{"compound": "ScMn₄Al₈", "space_group": "I4/mmm, no. 139", "system": "+0.5% strain applied along the [100] axis", "method": "PBEsol", "DOS within ~0.4 eV of EF [states/eV per atom]": 0.659, "E_strained − E_unstrained [meV atom⁻¹]": 0.265, "stress along the uniaxial loading direction (positive for tension) [GPa]": 1.369}